Simulation summary

Formula & Space group & Method & Remark & Energy of formation [eV per atom] \\
\hline
rhombohedral CsNa2P & R3m, rhombohedral & vdW-DF3-opt1 & doubtful: it includes the strain energy of another functional's geometry & -0.32 \\
orthorhombic Co6RhNi & Pmm2, orthorhombic & LDA & doubtful: it includes the strain energy of another functional's geometry & 0.06 \\
orthorhombic Cs2Ru4As3P & Amm2, orthorhombic & r2SCAN & - & -0.57 \\
rhombohedral Ni3GaVSe8 & R3m, rhombohedral & PBEsol & - & -0.42 \\